DFT results

Si(100)-(2×1):H with one H on each dimer atom, etch step (*Si)2(*SiH)Si(OH) + H2O(g) + H2O(g) → (*Si)(*SiH)Si(OH)2 + *SiH + H2O(g) (H2O breaking the Si-Si back bond, with a second H2O as the proton's relay), 1.18 nm² supercell; HSE06-D3(BJ)//r2SCAN+rVV10 (remark: r2SCAN+rVV10 missed its lab check on barriers); ΔE‡ relative to the adsorbed state: 1.76 eV; transition state energy with respect to the separated reactants: 0.87 eV; backward barrier from the adsorbed product state: 1.45 eV
amorphous SiO2 (4.1 OH/nm²), etch step (*O)3Si(OH) + HCl(g) → (*O)2SiCl(OH) + *OH (HCl breaking the Si-O back bond), Si site, starting Si-O bonds (Å): 1.60, 1.63, 1.64, 1.64, cell 1.45 nm²; HSE06-D3(BJ)//r2SCAN+rVV10 (remark: r2SCAN+rVV10 missed its lab check on barriers; one patch of a glass that a learned potential made; one site of one small amorphous model; the surface is metastable, as it has a lower form); ΔE‡ relative to the adsorbed state: 1.41 eV; transition state energy with respect to the separated reactants: 1.03 eV; Ea,rev: 1.56 eV